Computed values

DFT-r2SCAN gives the F-Sn pair (F_i–Sn_Ge) in zinc blende Si0.5Ge0.5 (an ordered alloy, charge -1, C3v symmetry, local vibrational mode: the 2nd highest of 3, in a phonon gap) (remark: its lab check passed, but had no case like this; may depend on the cell's size and k-points) a harmonic frequency of 272 cm⁻¹ and a harmonic wavenumber for ²⁸Si → ³⁰Si substitution at a site 1.80 Å from the F atom of the defect of 268 cm⁻¹. r2SCAN+rVV10 predicts that the band of the Si-O stretch of OH bonded to La and Si (mixed with the Si-O stretch of OH bonded to Si; one mode per cell) at the reacting site before the step La-O-H* + HfCl4 → La-O-HfCl3* + HCl (earlier: LaCp3 binds at O-H and loses Cp as CpH, then H2O replaces the grafted group's Cp with OH, releasing CpH (twice)) on low-cristobalite SiO2(101) (single-silanol coverage: 4.9 nm⁻²) (computational cell 1.6 nm² in area) (remark: such values missed their lab check in r2SCAN+rVV10; other bonds also changed, which the equation doesn't show) has a harmonic vibrational frequency of 890 cm⁻¹. rev-vdW-DF2 predicts that the band of the twist of CH2 bonded to C and Ir (mixed with the wag of CH2 bonded to C and Ir; wag of CH2 bonded to two C; one mode per cell) at the reacting site after the step Ru(EtCp)2 → C14H17Ru* + H* (Ru(EtCp)2 dissociates at a C-H bond of an ethyl's CH3) on clean Ir(111) surface (computational cell 1.0 nm² in area) (remark: such values missed their lab check in r2SCAN+rVV10; the product may have lower forms) has a harmonic vibrational frequency of 1096 cm⁻¹. r2SCAN+rVV10 predicts that the band of the O-H stretch of OH bonded to Ga (one mode per cell) at the reacting site before the step O-H* + MoO2Cl2 → O-MoO2Cl* + HCl on a-InGaZnO4 terminated by OH at an areal density of 6.9 nm⁻² (computational cell 1.2 nm² in area) (remark: such values missed their lab check in r2SCAN+rVV10; one small patch, and a learned potential made the glass) has a harmonic vibrational frequency of 3814 cm⁻¹, an anharmonic frequency (Morse estimate) of 3628 cm⁻¹ and a harmonic frequency of the deuterated isotopologue (D replacing H) of 2776 cm⁻¹.